α-cristobalite SiO2(101) with 4.9 single silanols per nm², band of the O-H stretch of hydrogen-bonded OH bonded to Si (the lower in wavenumber of 2 such; one mode per cell) at the reacting site after the step O-H* + RuCpEt(CO)2 → O-Ru(C5H5)(CO)2* + C2H6, 1.6 nm² cell by r²SCAN+rVV10 (remark: not checked against measurements; the product may have lower forms) → infrared intensity (per cell, field normal to the surface) 23 km/mol
RuCl2(CO)3 on Ru(0001) with 3.9 preadsorbed Cl atoms per nm², periodic surface cell of 1.02 square nanometres by optB88-vdW//rev-vdW-DF2 (remark: the same calculation in rev-vdW-DF2 missed its lab check on clean surfaces; the layer rearranges into a higher form than its reference, and a lower one may exist; an adsorbed state may be short-lived; it may split as it lands) → change in adsorption energy from the clean surface (positive if weaker) 0.74 eV